| formula | symmetry | system | theory | result |
|---|---|---|---|---|
| AlB2N3 | I-4m2 | (100) surface, 8.1 Å film | HSE06@PBE | electron affinity 3.59 eV |
| CaHgSb | P-62m | (10-10) surface, 13.8 Å film | PBE+D3 | work function 3.23 eV |
| ordered Hf0.75Zr0.25N | Imm2 | - | DFT (LDA) | density of states within about 0.4 eV of the Fermi level 0.240 states/eV per atom |
| ordered Sc0.75Al0.25N(010) | C2/m | 4.6 Å thick film | PET-OMat-S (machine-learned potential) | surface energy 2.71 J/m2 |